Ti4N2PSb [P-6m2] by LAK → DOS within ~0.4 eV of E_F 0.517 states/eV per atom
PtPd3Ag2 [P2_1/m, monoclinic], (100) surface, 7.9 Å slab by r2SCAN meta-GGA → ⟨d_NN⟩ 2.751 angstrom, extent of the slab's atomic coordinates along the surface normal 6.205 angstrom, shortest interatomic distance d_min 2.742 angstrom
Li2Ta5NbO16 [Pc, monoclinic] by r2SCAN+rVV10 (remark: doubtful) → m_h* (harmonic average over directions) 2.219 m_e
HfTaCN [P3m1, trigonal], (11-20) surface, 7.7 Å slab by r2SCAN+D3(BJ) → γ_surf 3.69 J m⁻²
NbVMo2 [Fm-3m, cubic], (110) surface, 8.8 Å slab by HSE06 hybrid DFT → DOS within ~0.2 eV of E_F 0.705 states/eV per atom
Pb5SnS5Se [Pm, monoclinic] by LC-ωPBE → computed largest eigenvalue gap in the neighborhood of the Fermi level 4.230 eV, computed energy separation between the highest filled and lowest empty states 4.230 eV
La2Ni4GaSi3 [P-4m2, tetragonal], neutral V_Ni (site 3 of 3), 30-atom supercell by HSE12s → DOS within ~0.4 eV of E_F 0.513 states/eV per atom
MgRh4Se8 [F-43m], (001) surface, 10.4 Å film by rMS-RPBEl → computed band-gap energy 0.00 eV
Ba3SbO6 [R-3, rhombohedral], neutral V_O, 30-atom host supercell, chemical potentials taken from the elemental phases by DFT-LDA (remark: doubtful: it includes the strain energy of another functional's geometry) → ΔE_f -0.21 eV
Sc3CoIn3Ge2 [P31m, trigonal], Al_Ge, substituted fraction x = 1/6 by PET-OMAD-S (machine-learned potential) → ΔE_sub 0.69 eV
Sr2Ag [C2/m, monoclinic], (001) surface, 22.5 Å slab by r2SCAN meta-GGA → γ_surf 0.49 J m⁻²
Ag9Cu [P4/m] by DFT (PBEsol) → E_form 0.03 eV atom⁻¹